Within r²SCAN+rVV10, the band of the O-H stretch of OH bonded to Hf and Si (one mode per cell) at the reacting site before the step Hf-O-H* + SiH(NMe2)3 → Hf-O-SiH(NMe2)2* + HNMe2 (earlier: HfCl4 binds at O-H and loses Cl as HCl, then H2O replaces the grafted group's Cl with OH, releasing HCl (three times)) on α-cristobalite SiO2(101) slab bearing 4.9 single silanols (≡Si-OH) per square nanometer of surface (A_cell = 1.6 nm²) (remark: such values missed their lab check in r2SCAN+rVV10) is found to have an ω_harm of 3693 cm^-1, a Morse-corrected vibrational frequency of 3501 cm^-1 and a harmonic frequency with H replaced by D of 2688 cm^-1.

Within PBEsol at r²SCAN's lattice, the calcium-hydrogen pair (Ca_{Al}–H_{i}) in 2H-AlN (charge 0, Cs symmetry, local vibrational mode: the 2nd highest of 3, a bend or wag of H across its bond to N) is found to have a harmonic vibrational wavenumber of 1017 cm^-1.

The band of the antisymmetric Ga-Cl stretch of Cl bonded to Ga (one mode per cell) at the reacting site after the step GaCl3(g) → GaCl2* + Cl* (at two bonded surface atoms (bare Si and bare Si)) on Si(110) surface with all other sites capped by H (A_cell = 1.3 nm²) was studied in rev-vdW-DF2 (remark: the product may have lower forms), where its ω_harm equals 389 cm^-1.

Within HSE06 at r²SCAN's lattice, the aluminum-oxygen pair (Al_{Si}–O_{i}) in 4H-SiC (4H polytype, charge 0, Cs symmetry, local vibrational mode: the 2nd highest of 2, mostly of atoms other than the defect's O) (remark: may lie within the host's longitudinal optical band) is found to have a harmonic vibrational wavenumber of 1014 cm^-1.

The band of the antisymmetric C-H stretch of CH3 bonded to N (the higher in wavenumber of 2 such; one mode per cell) at the reacting site before the step N-Hf(NH2)(NEtMe)2* + NH3 → N-Hf(NH2)2(NEtMe)* + HNEtMe (earlier: Hf(NEtMe)4 binds at N-H and loses NEtMe as HNEtMe, then NH3 replaces the grafted group's NEtMe with NH2, releasing HNEtMe) on (0001) face of beta-Si3N4 carrying 6.0 NH2 sites and 6.0 NH sites per nm² (A_cell = 1.5 nm²) was studied in PBEsol (remark: such values missed their lab check in r2SCAN+rVV10), where its ω_harm equals 2992 cm^-1.

The band of the C-C stretch of CH bonded to two C and Ru (the 3rd highest in wavenumber of 4 such; one mode per cell) at the reacting site after the step RuCp2 → Ru(C5H5)* + C5H5* on Ru(0001) + 1/4 ML O (hcp hollows, 2×2) (A_cell = 1.0 nm²) was studied in r²SCAN+rVV10 (remark: such values missed their lab check in r2SCAN+rVV10; the product may have lower forms), where its ω_harm equals 1125 cm^-1 and its harmonic frequency with H replaced by D equals 1067 cm^-1.

The carbon-yttrium pair (C_{Al}–Y_{Al}) in α-Al2O3 in #167 (charge +2, C1 symmetry, local vibrational mode: the highest of 3) was studied in RPBE at r²SCAN's lattice (remark: its lab check passed, but had no case like this), where its harmonic vibrational wavenumber equals 1409 cm^-1.

The phosphorus-phosphorus pair (P_{Si}–P_{Si}) in zircon (ZrSiO4) (charge 0, Cs symmetry, local vibrational mode: the only one) was studied in r²SCAN (remark: its lab check passed, but had no case like this; the structure may be metastable in r2SCAN; may lie within the host's longitudinal optical band), where its harmonic vibrational wavenumber equals 1124 cm^-1.

Within rev-vdW-DF2, the band of the antisymmetric Si-O stretch of O bonded to Ga and Si (mixed with the Ga-O stretch of O bonded to Ga and Si; one mode per cell) at the reacting site after the step O-H* + O-SiH3* → (O)2SiH2* + H2 (earlier: SiH3(NiPr2) binds at O-H and loses NiPr2 as HNiPr2) on InGaZnO4 (amorphous, surface OH: 6.9 nm⁻²) (A_cell = 1.2 nm²) (remark: such values missed their lab check in r2SCAN+rVV10; one small patch, and a learned potential made the glass; the product may have lower forms) is found to have an ω_harm of 939 cm^-1.

Within PBEsol, the band of the twist of CH2 bonded to C and N (one mode per cell) at the reacting site after the step Ge-H* + Hf(NEtMe)4 → Ge-NEtMe* + HfH(NEtMe)3 on 2×1-reconstructed (100) face of germanium with one hydrogen atom chemisorbed on every dimer atom (A_cell = 1.3 nm²) (remark: the product may have lower forms) is found to have an ω_harm of 1268 cm^-1.

A carbon-on-oxygen substitution (C_{O}) in MgO (magnesium oxide) in #225 (charge +4, C3v symmetry, local vibrational mode: the highest of 2) was studied in r²SCAN (remark: its lab check passed, but had no case like this), where its harmonic vibrational wavenumber equals 962 cm^-1 and its ω_harm (¹²C → ¹³C at the defect's C) equals 934 cm^-1.

Within r²SCAN, the nitrogen-vacancy pair (N_{O}–V_{La}) in hexagonal La2O3 (charge +1, at a 4-fold site of O, C1 symmetry, local vibrational mode: the 3rd highest of 3) (remark: its lab check passed, but had no case like this) is found to have a harmonic vibrational wavenumber of 674 cm^-1 and a harmonic LVM frequency (defect nitrogen as ¹⁵N instead of ¹⁴N) of 671 cm^-1.